Crystal & Symmetry & Functional & Calculated least direct gap [eV] & Calculated band gap with spin-orbit coupling [eV] \\
\hline
C13H12N4O4 & P21 & HSE06 & 2.95 & 2.95 \\